First-principles data

NaOH·H2O in Cc | PBE0 | magnetic moment: 0.00 μB/atom
NaCuTe in P4/nmm, temperature: 600, doping: 20 | scattering in proportion to the density of states in r2SCAN with spin-orbit coupling | Seebeck coefficient with 10²⁰ electrons per cm³ at 600 K, with scattering in proportion to the density of states: 28 μV/K | Seebeck coefficient with 10²⁰ holes per cm³ at 600 K, with scattering in proportion to the density of states: 88 μV/K
H2Si2O in Pmmn | r2SCAN+rVV10 | magnetic moment: 0.00 μB/atom
NaAgSe in Cmcm | r2SCAN+rVV10 | volume: 22.2 Å³/atom
LiInI in Cmcm | r2SCAN+rVV10 | volume: 28.6 Å³/atom
C15 MgCu2 | r²SCAN | formation energy: -0.13 eV/atom [expt.: formation enthalpy = -35.1 kJ/mol (cubic, 298 K)]
Ca2Po5Te in P4/mmm | r2SCAN, from the optical spectrum | plasma energy of the free electrons: 7.11 eV
VCrH3 in P4/nmm | r²SCAN | magnetic moment: 0.00 μB/atom
Cs3RbAgI3 in R-3m | r2SCAN+rVV10 | density: 4.52 g/cm³ | energy above competing phases: 75 meV/atom | cohesive energy: 2.61 eV/atom
Mg(ClO2)2 in P21/c | derived from perturbation theory for the dielectric response (r2SCAN) | birefringence within the layers: 0.227
BaSn(BO3)2 in R-3 | r2SCAN, fully quasi-harmonic | mean linear thermal expansion at 300 K in the full quasi-harmonic approximation by r2SCAN: 3.2 10⁻⁶/K [expt.: linear thermal expansion coefficient = 5.4 10⁻⁶/K (commercial low-temperature co-fired ceramic)]
Tl2MgCl2F2 in I4/mmm | r2SCAN+rVV10 | calculated band gap: 3.55 eV